First-principles data

Within TASK on r2SCAN+rVV10 geometries, the Mo(110)/w-Al0.67Sc0.33N(0001)/Mo(110) capacitor in short circuit (8 cation planes thick, ordered alloy with zigzag chains of the rarer cation, bcc Mo strained to fit the film, abrupt single-domain model, with Nb in place of the metal of the electrode's first plane at its top interface, polarized away from the top interface) (remark: the same calculation in HSE06 missed its lab check) is found to have a Schottky barrier for electrons Φ_Bn (P away from the contact) of 0.95 eV, an n-type SBH (polarization into the interface) of 1.81 eV, a p-type Schottky barrier with polarisation pointing away from the interface of 3.06 eV and a hole barrier height for polarization directed toward the interface of 2.20 eV. Within PBEsol with a finer k-mesh on r2SCAN+rVV10 geometries, a shorted capacitor of polar (Pca21) Hf0.5Zr0.5O2 (001) between RuAl(110) electrodes (8 cation planes thick, ordered alloy, CsCl-type RuAl strained to fit the film, abrupt single-domain model, polarization counted from cubic fluorite, with 1/2 O added for each outermost cation at its top interface, polarized away from the top interface) (remark: the same calculation in HSE06 missed its lab check) is found to have a Schottky barrier for electrons Φ_Bn (P away from the contact) of 1.40 eV, an n-type SBH (polarization into the interface) of 1.45 eV, a p-type Schottky barrier with polarisation pointing away from the interface of 2.65 eV and a hole barrier height for polarization directed toward the interface of 2.60 eV.